DFT results

intermetallic Ta₃V₃Rh₂ (space group R32, No. 155), (101̄0) slab, film thickness 6.0 Å
functional: HSE06
remark: doubtful: it includes the strain energy of another functional's geometry
γ_surf: 3.08 J/m²